[harmonic transition-state theory on r2SCAN+rVV10//rev-vdW-DF2] loss of one Br atom from adsorbed CH3Br to the W(110) surface, leaving CH3* and Br* (remark: the same calculation in rev-vdW-DF2 missed its lab check on barriers): log10 of the forward rate coefficient in s⁻¹ at 200 °C = 10.6, log10 of the forward rate coefficient in s⁻¹ at 300 °C = 11.1, log10 of the forward rate coefficient in s⁻¹ at 400 °C = 11.5, lg(k_rev/s⁻¹) at 300 °C, site-normalised, unit coverages = -11.8, log₁₀ of the surface reaction probability per collision from the gas phase at 300 °C = 0.0
[RPBE//rev-vdW-DF2] cyclo-CH2CH2CH2CH2CH adsorbed on Ir(100) (remark: the same calculation in rev-vdW-DF2 missed its lab check): formation energy relative to CH4(g) and H2(g) = 4.79 eV
[HSE06] trigonal Te, P interstitial (remark: a lower state may be missing; a charge may not be stable; a further charge may be stable; this method missed its lab check): highest stable charge state = 3 e
[ωB97M-V//ωB97X-D3(BJ)] gaseous NbF5(thf), name: pentafluoro(tetrahydrofuran)niobium (remark: not checked against measurements): vertical IE = 11.20 eV, AIE (cation is a loosely bound fragment complex) = 10.08 eV, electron affinity at the fixed neutral geometry = 0.54 eV, adiabatic electron affinity = 1.41 eV, first VDE of the corresponding monoanion = 2.22 eV
[LAK on r2SCAN geometries] amorphous oxide with a metal composition of In:Ga:Zn = 1:2:1, O atom (neighbours Ga at 1.85 Å (which has 4 O), Ga at 1.86 Å (4 O), Zn at 2.03 Å (4 O); 3.43 Å from the defect) at an O vacancy (charge 0; the missing O was bonded to 1 In, 1 Ga and 1 Zn; nearest metals In at 1.3 Å, Ga at 1.7 Å, Zn at 3.2 Å, In at 3.4 Å and Zn at 3.5 Å) (remark: such values missed their lab check; a learned potential made the glass; includes a lasting rearrangement of the glass): ¹⁷O NMR quadrupolar coupling parameter C_Q = 5.04 MHz, electric field gradient asymmetry parameter = 0.51
[r2SCAN+rVV10 on rev-vdW-DF2 geometries] bare NiAl(110), ordered monolayer of the phosphonic acid C6H7O3P (R-PO(OH)2 → RPO3H* + ½ H2, R = phenyl), 4.33 molecules per nm², 2 per cell (remark: not checked against measurements): average reaction energy per adsorbate (uncoated surface and gas as reference, negative = favourable) = -2.63 eV, work function of the bare surface = 4.86 eV
[HSE06 on r2SCAN geometries] amorphous InGaO_x (In/Ga = 1/2), O atom (neighbours Ga at 1.80 Å (which has 3 O), Ga at 1.89 Å (4 O); 1.94 Å from the defect) at an O vacancy with one H 3.7 Å away (charge 0; as H on metal; the missing O was bonded to 3 Ga; the metals nearest to the vacant site are Ga at 1.8 Å, Ga at 1.9 Å, In at 2.7 Å, Ga at 2.9 Å and Ga at 3.8 Å) (remark: not checked against measurements; a learned potential made the glass; this form is never the stable one in HSE06): ¹⁷O isotropic hyperfine coupling constant = -92.0 MHz, ¹⁷O hyperfine principal value (smallest in magnitude) = -82.0 MHz, intermediate-magnitude principal value of the ¹⁷O hyperfine tensor = -83.0 MHz, principal ¹⁷O HFCC (largest in magnitude) = -112 MHz
[HSE06-D3(BJ)//r2SCAN+rVV10] trimethylsilyl-passivated SiO2 (101) surface (α-cristobalite model) with 2.4 ≡Si-O-SiMe3 and 2.4 OH per nm², etch step (*O)Si(CH3)3 + HF(g) + NH3(g) → *OH + NH3(g) + SiF(CH3)3(g) (HF breaking the last Si-O back bond, with NH3 as the proton's relay), lateral cell area of 1.63 nm² (remark: not checked against measurements; a proton is already shared or passed in the adsorbed state): co-adsorption energy of both molecules before reaction (negative if bound) = -1.42 eV
[LAK on r2SCAN geometries] amorphous In-Zn oxide (In:Zn = 2:1), In atom (neighbours O at 2.09, 2.10, 2.11, 2.17 and 2.48 Å; H at 1.87 Å; nearest metal Zn at 3.21 Å; 1.87 Å from the defect) at an O vacancy holding two H (charge 0; as two H on metals; the missing O was bonded to 3 In and 1 Zn; nearest metals In at 2.0 Å, In at 2.1 Å, In at 2.4 Å, Zn at 2.7 Å and In at 3.3 Å) (remark: such values missed their lab check, which had only other elements; a learned potential made the glass): indium-115 quadrupolar coupling C_Q = 210 MHz, electric field gradient asymmetry parameter = 0.60
[RPBE] B diffusion in bulk Rh (remark: the same calculation in r2SCAN missed its lab check): activation energy for interstitial B migration = 2.04 eV
[r2SCAN ΔSCF on r2SCAN+rVV10 geometries] clean Co(0001) surface, surface Co atom (bonded to 9 Co, and to O of the adsorbate; 0.2 Å above the adsorbate-free surface's top heavy atom) beside intact adsorbed BuOH, at a coverage of 1.19/nm² (remark: its lab check passed, but had no case like this; about the mean of a spin-split line): Co 2p3/2 binding energy shift relative to the substrate peak = -0.11 eV, Co 2p3/2 XPS shift due to initial-state effects, measured from the substrate's own peak = -0.17 eV, final-state term of ΔEB(Co 2p3/2) relative to the substrate peak = 0.06 eV
[optB88-vdW//rev-vdW-DF2] reaction AlH(CH3)2* → Al(CH3)2* + H* on Al-terminated RuAl(100) precovered with 1.9 dmbd per nm², 1.61 nm² cell, dmbd: 2,3-dimethylbutadiene (remark: the same calculation in rev-vdW-DF2 missed its lab check on clean surfaces' barriers; the clean surface's cell may differ in width): coverage-induced shift of the transition-state energy from its clean-surface value, both relative to the gas phase = 0.46 eV